Calculated properties

Task: estimate the HISS result for the FeAlGe(001) surface (P4/nmm) (16.4 Å film).
Answer: calculated band gap 0.00 eV

Q: What does HSE06 give for the KBaHgSb(110) surface (F-43m) (8.7 Å film)?
A: The calculated band gap is 0.77 eV.